First-principles data

1. aqueous [SeO(OH)2], trigonal pyramidal, singlet: B3LYP-D4/C-PCM with 12 explicit outer waters Se–oxo bond length (avg.) 1.649 Å, average Se–OH bond length 1.781 Å, average number of hydrogen bonds donated to outer-sphere water molecules 2, average number of HBs accepted from the outer solvating waters 3